First-principles data

InAlSb2 (R3m), -1.5% biaxial strain in the (0001) plane
functional: DFT-LDA
theoretical band gap: 0.22 eV

AgAu (I41/amd)
functional: HSE
theoretical band gap: 0.00 eV